## Ti substituting for Sc at the coincidence interface of Al3Sc(111) with Ti(0001), one solute per 0.87 nm² of interface, lattice-matched at 1:4 surface cells with a 0° twist, mismatch strain of -1.6% and -1.6% taken up by Ti
r2SCAN results
remark: not checked against measurements; an idealized interface, with no sites tried inside the Ti; the conductor would break within itself first
free surface segregation energy, bulk Al3Sc substitutional site → Al3Sc fracture surface (negative when surface-bound): -0.23 eV